Computed values

SrCdAsF (space group No. 129), temperature: 300 | r2SCAN+rVV10 | four-phonon contribution to the total scattering rate of heat-carrying phonons at room temperature (BTE, r2SCAN): 7 % | phonon MFP at 50% of cumulative κ_L at room temperature from the Boltzmann transport equation with r2SCAN: 27.2 nm
Ba5CaC12O12N12 (space group R-3) | HSE06 | calculated minimum direct band gap: 5.99 eV